DFT results

Q: What does RPBE on r2SCAN geometries give for Ta on Ti's site in amorphous Ti35Al15N50 (mean over sites) (remark: not checked against measurements; a learned potential made the glass; other atoms move most in some hops; some hops don't start from their lowest state; sites were chosen for an easy hop of the host's atom)?
A: The ΔE‡ for the hop into a neighboring Ti vacancy is 0.56 eV and the vacancy-hop activation energy relative to Ti self-diffusion (migration barrier difference minus binding energy) is 0.01 eV.

Task: estimate the DFT (r2SCAN) result for Sb substituting for Ti in amorphous TiSi (mean over sites) (remark: not checked against measurements; a learned potential made the glass; only 2 sites gave a value; sites were chosen for an easy hop of the host's atom).
Answer: ΔE‡ for the hop into a neighboring Ti vacancy 0.57 eV